Simulation summary

| compound | symmetry | method | remark | result |
|---|---|---|---|---|
| monoclinic ZnIn₂Cl₄ | C2/m | LDA | - | hole effective mass (harmonic mean over directions) 1.020 m0; Voigt–Reuss–Hill shear modulus 14.76 GPa; Hill Young's modulus EH 38.56 GPa; Poisson's ratio (Hill) 0.306 |
| Na2HgBrCl3 | Amm2 | BEEF-vdW | doubtful | hole effective mass (harmonic mean over directions) 1.561 m0 |
| trigonal CsKZrF₆ | P312 | r2SCAN | doubtful | hole effective mass (harmonic mean over directions) 3.564 m0 |
| tetragonal Mg₃BeN₂O | P4/mmm | SCAN | doubtful | hole effective mass (harmonic mean over directions) 1.195 m0 |
| tetragonal K₂Li₂SeTe | P4mm | r2SCAN | doubtful | hole effective mass (harmonic mean over directions) 0.789 m0 |
| monoclinic Au₃Al₂RhS₆ | C2/m | r2SCAN | - | hole effective mass (harmonic mean over directions) 0.669 m0; highest Gamma-point phonon wavenumber of the calculated cell 446.7 cm⁻¹; alloy formation enthalpy from the R3̄m parent compounds AuRhS₂ and AuAlS₂ -28.60 meV atom⁻¹ |
| monoclinic CdHg₂S₃ | Cc | r2SCAN | - | hole effective mass (harmonic mean over directions) 0.126 m0 |
| InGa5Te3Se3 | Cm | rVV10 | - | hole effective mass (harmonic mean over directions) 0.192 m0; Voigt–Reuss–Hill shear modulus 14.90 GPa; Hill Young's modulus EH 37.56 GPa; Poisson's ratio (Hill) 0.261 |
| Cd5ZnS4Se2 | Pmm2 | PBEsol | - | hole effective mass (harmonic mean over directions) 0.239 m0; Voigt–Reuss–Hill shear modulus 18.61 GPa; Hill Young's modulus EH 50.61 GPa; Poisson's ratio (Hill) 0.360; vL (polycrystal) 4.080 km s⁻¹ |
| tetragonal B₂NP | P4̄m2 | PBEsol+D4 | - | hole effective mass (harmonic mean over directions) 0.294 m0; Voigt–Reuss–Hill shear modulus 215.4 GPa; Hill Young's modulus EH 499.3 GPa; elastic tensor component C11 535.8 GPa; elastic tensor component C12 56.07 GPa |
| trigonal Al₈P₄As₃Sb | P3m1 | r2SCAN+rVV10 | - | hole effective mass (harmonic mean over directions) 0.291 m0 |
| tetragonal Cs₃RbN₆Br₂ | P4 | r2SCAN+D3(BJ) | doubtful | hole effective mass (harmonic mean over directions) 3.225 m0 |
| Sc3AlGeO8 | Cm | r2SCAN | - | hole effective mass (harmonic mean over directions) 2.057 m0; highest Gamma-point phonon wavenumber of the calculated cell 750.0 cm⁻¹ |
| tetragonal Al₄CO₄ | I4̄ | LDA | - | hole effective mass (harmonic mean over directions) 4.930 m0 |
| tetragonal CaSnTe₂ | P4/mmm | LDA | - | hole effective mass (harmonic mean over directions) 0.058 m0 |
| monoclinic RbCrTeS | Cm | r2SCAN | doubtful: two programs disagree under PBEsol | hole effective mass (harmonic mean over directions) 1.342 m0 |